PBE gives LuCoGa5 [P4/mmm, no. 123] (uniaxially strained by -2% along [001]) an electronic density of states near the Fermi level (within about 0.2 eV) of 0.308 states/eV per atom, a total energy per atom referenced to zero strain of 3.026 meV per atom and a uniaxial stress (tension positive) of -2.800 GPa. r2SCAN+rVV10 gives TiPtS2Se2 [P-3m1, no. 164] ((0001) biaxial strain, ε∥ = +3%, ε⊥ = 0) (remark: doubtful) an electronic density of states near the Fermi level (within about 0.2 eV) of 0.242 states/eV per atom. r²SCAN predicts that fluorite-type CoSi2 [Fm-3m] has an electronic density of states near the Fermi level (within about 0.2 eV) of 0.323 states/eV per atom and an average electron speed at the Fermi level of 7.948 10⁵ m/s. PW91 predicts that GaAlNAs [P3m1, no. 156] (same cell size and shape as GaAlNP) (remark: doubtful) has an electronic density of states near the Fermi level (within about 0.2 eV) of 0.124 states/eV per atom. PBE+D3(BJ) predicts that CaZn2BiSb [Pmmm] has an electronic density of states near the Fermi level (within about 0.2 eV) of 0.395 states/eV per atom. r²SCAN predicts that CsCl-type silver monofluoride (remark: doubtful) has an electronic density of states near the Fermi level (within about 0.2 eV) of 0.041 states/eV per atom. LDA gives TiReS3Se [P3m1, no. 156] an electronic density of states near the Fermi level (within about 0.2 eV) of 0.631 states/eV per atom. WC predicts that HfH2 [I4/mmm] (on the lattice of TiH2) has an electronic density of states near the Fermi level (within about 0.2 eV) of 0.200 states/eV per atom. PBEsol predicts that HfTiN [Cmmm, no. 65] has an electronic density of states near the Fermi level (within about 0.2 eV) of 0.450 states/eV per atom. PW91 predicts that ZrTi2N3 [P-3m1, no. 164] (P = 5 GPa) has an electronic density of states near the Fermi level (within about 0.2 eV) of 0.352 states/eV per atom. TPSS predicts that Mo3Os [Pm-3n, no. 223] (same cell size and shape as Nb3Os) has an electronic density of states near the Fermi level (within about 0.2 eV) of 1.211 states/eV per atom. LDA predicts that CdIn2SnO6 [P-6m2] has an electronic density of states near the Fermi level (within about 0.2 eV) of 0.099 states/eV per atom. rev-vdW-DF2 predicts that WMoN2Br2 [P-6m2, no. 187] has an electronic density of states near the Fermi level (within about 0.2 eV) of 0.878 states/eV per atom. rev-vdW-DF2 gives TaNb4CN4 [Amm2, no. 38] (P = 8 GPa) an electronic density of states near the Fermi level (within about 0.2 eV) of 0.312 states/eV per atom. PBE+U gives TiVO4 [I-4m2, no. 119] (uniaxially strained by -1% along [001]) an electronic density of states near the Fermi level (within about 0.2 eV) of 0.598 states/eV per atom, a near-EF spin polarization of 100 % and a largest local magnetic moment (spin contribution) of 1.128 Bohr magnetons. r²SCAN gives WMo2Al [Ama2, no. 40] (uniaxially strained by -1.2% along [001]) an electronic density of states near the Fermi level (within about 0.2 eV) of 0.425 states/eV per atom, a total energy per atom referenced to zero strain of 2.280 meV per atom and a uniaxial stress (tension positive) of -3.954 GPa. PBE gives AlLi [P-6m2] (on the lattice of AlZn) an electronic density of states near the Fermi level (within about 0.2 eV) of 0.271 states/eV per atom and an average electron speed at the Fermi level of 9.508 10⁵ m/s. r²SCAN gives cubic perovskite BaRuO3 [Pm-3m] (at 8 GPa) an electronic density of states near the Fermi level (within about 0.2 eV) of 0.257 states/eV per atom, a near-EF spin polarization of -50.43 % and a largest local magnetic moment (spin contribution) of 1.155 Bohr magnetons. r²SCAN gives MoTi3NbN5 [I4mm] an electronic density of states near the Fermi level (within about 0.2 eV) of 0.472 states/eV per atom. PBE gives FeCoPtNi [Pmmm, no. 47] ((001)-plane biaxial strain: +0.75%) an electronic density of states near the Fermi level (within about 0.2 eV) of 0.749 states/eV per atom, an average electron speed at the Fermi level of 3.367 10⁵ m/s, a near-EF spin polarization of -57.44 %, a largest local magnetic moment (spin contribution) of 2.981 Bohr magnetons, a total energy per atom referenced to zero strain of 1.127 meV per atom and a mean biaxial stress (tension positive) of 2.280 GPa. r2SCAN+rVV10 gives Ga2AlPSb2 [P3m1, no. 156] ((0001)-plane biaxial strain: +2.25%) an electronic density of states near the Fermi level (within about 0.2 eV) of 0.039 states/eV per atom. PW91 gives Cr2PBi [P-6m2] an electronic density of states near the Fermi level (within about 0.2 eV) of 0.542 states/eV per atom, an average electron speed at the Fermi level of 3.544 10⁵ m/s, a near-EF spin polarization of 3.35 % and a largest local magnetic moment (spin contribution) of 2.772 Bohr magnetons. r²SCAN gives NdFeS3 [Pm-3m, no. 221] an electronic density of states near the Fermi level (within about 0.2 eV) of 1.756 states/eV per atom, a near-EF spin polarization of 50.28 % and a largest local magnetic moment (spin contribution) of 3.065 Bohr magnetons. vdW-DF-C09 predicts that AgCuNiSn [Pmm2, no. 25] (uniaxially strained by -1.5% along [001]) has an electronic density of states near the Fermi level (within about 0.2 eV) of 0.452 states/eV per atom.